Simulation summary

* Cu2In2S3Te in C2: GGA-PBEsol bulk modulus 68 GPa